AM05 run on TiRe (Pm-3m) finished: density of states within about 0.2 eV of the Fermi level = 0.741 states/eV per atom, mean Fermi velocity = 6.314 10⁵ m/s
SOGGA11 run on MgHfZn (P4/nmm) finished: volume = 21 Å³/atom
MS1 run on rhombohedral Cu2SnSb (R3m, rhombohedral), with the lattice vectors of Au2SnSb finished: theoretical band gap = 0.0 eV
GGA-PBEsol run on rhombohedral MgSiO3 (R32, rhombohedral) finished: long-wavelength refractive index (mean over directions) = 1.806, birefringence (extraordinary less ordinary index) = 0.010; vs measured: MgSiO3 (enstatite (orthorhombic), Pbca): size of the birefringence = 0.009; MgSiO3 (clinoenstatite): refractive index = 1.654 (at 589 nm, single value for biaxial crystal)